First-principles data

crystal, symmetry, theory, result
NpPuO5, C2/c, r2SCAN, calculated electronic band gap 0.67 eV
MnBi₂K₃Se₆, #12, r²SCAN+rVV10, minimum Mn–Se interatomic distance 2.57 Å; minimum Bi–Se interatomic distance 2.92 Å; minimum K–Se interatomic distance 3.20 Å
Na3Tl3VBr8, R-3m, r²SCAN+U+rVV10, magnetization M 0.20 μB/atom
C₂₈H₂₀Fe₂N₄O₂₀Sr, #2, r²SCAN+rVV10 shifted to the HSE06 gap, static refractive index n(0) 1.73; optical dielectric constant 3.00; real part of the complex refractive index at 589 nm 1.77; Δn (long-wavelength limit) 0.190; birefringence Δn at 589 nm 0.203; Abbe value 27
PdNiGe₂, #11, r2SCAN, imaginary dielectric function ε_2 (interband only) at 3 eV 16; imaginary dielectric function ε_2 (interband only) at 5 eV 11
Ba2Sr3Al6, P-6m2, r2SCAN, magnetization M 0.02 μB/atom
Hf4ZnC3, P63/mmc, r2SCAN, average Bader volume of Hf 12.5 Å³; average Bader volume of Zn 23.7 Å³; average Bader volume of C 13.9 Å³
Mn₂Cs₃O₄, #14, r²SCAN+U, electron effective mass along the b axis 42 mₑ
Zn₅Au₂Mn, #139, r2SCAN, average Bader volume of Mn 13.0 Å³; average Bader volume of Au 19.4 Å³; average Bader volume of Zn 13.5 Å³
MgCa₂Li₄Si₂N₆, #12, r2SCAN, mean Bader effective charge Q_B of Li 0.86 e; mean Bader effective charge Q_B of Ca 1.45 e; mean Bader effective charge Q_B of Mg 1.69 e; mean Bader effective charge Q_B of Si 3.09 e; mean Bader effective charge Q_B of N -2.37 e
NbSc₂Ge₂, #127, r2SCAN, ρλ product along the least favorable axis 104 ×10⁻¹⁶ Ω m²
Ni₂Y₃Ge₄, #12, r2SCAN, Y 4d electron count per atom (filled states) 2.0; band center ε_4d − E_F of occupied Y states -2.44 eV; Ni 3d electron count per atom (filled states) 8.9; band center ε_3d − E_F of occupied Ni states -1.84 eV; Ge 4s electron count per atom (filled states) 1.3; band center ε_4s − E_F of occupied Ge states -8.95 eV
InPt₂Pd₃, #11, r2SCAN, DOS at E_F 0.79 per eV per atom
Sn₂PtRh, #26, r2SCAN, real permittivity ε′ at 633 nm 0.18; absorptive part ε_2 of the complex permittivity for 633 nm light 19
NbTl₂RbO₄, #31, r²SCAN+rVV10, formation energy from the elements -1.92 eV/atom
Ca₂SrP₂, #164, r²SCAN+rVV10, conduction-band effective mass 0.81 mₑ
Ga₂Co₂LaB, #123, r2SCAN, minimum Co–B interatomic distance 2.00 Å; minimum Co–Ga interatomic distance 2.45 Å; minimum La–B interatomic distance 2.82 Å
W₂FeMgN₄, #11, r2SCAN, average Bader volume of Mg 4.5 Å³; average Bader volume of Fe 9.1 Å³; average Bader volume of W 10.7 Å³; average Bader volume of N 11.0 Å³
Co₂YbGe₂, #139, r2SCAN, magnetization M 0.01 μB/atom
Cu₅P, #12, r2SCAN, Cu 3d electron count per atom (filled states) 9.7; band center ε_3d − E_F of occupied Cu states -3.38 eV; P 3p electron count per atom (filled states) 4.1; band center ε_3p − E_F of occupied P states -5.15 eV
C₅H₆ClN₃O, #62, r²SCAN+rVV10, "N 2p electron count per atom (filled states) 3.6; nitrogen 2p band centre (filled states only, valence band top at zero) -2.91 eV; Cl 3p electron count per atom (filled states) 5.0; chlorine 3p band centre (filled states only, valence band top at zero) -2.22 eV"
Sc₅CSe₄, #139, r2SCAN, electric field gradient (EFG) V_zz at carbon nuclei -2.80 ×10²¹ V/m²; asymmetry parameter of the electric field gradient at C 0.00
FeNbB, #189, r2SCAN, N_4d(E_F) of Nb in states/(eV·Nb atom) 0.49; N_3d(E_F) of Fe in states/(eV·Fe atom) 0.54; N_2p(E_F) of B in states/(eV·B atom) 0.13
TlOsBr6, C2/c, r²SCAN+rVV10, conduction-band effective mass 3.20 mₑ